{"formula": "RbK2AgF6", "sg": "P2_1/c", "xc": "DFT (r2SCAN)", "distance to the convex hull [meV per atom]": 20}
{"formula": "Zr5Fe4Cu", "sg": "P4/mmm", "xc": "r2SCAN + spin-orbit coupling", "magnetocrystalline anisotropy energy per unit volume [MJ/m³]": 0.15, "magnetocrystalline energy [meV per magnetic atom]": 0.038}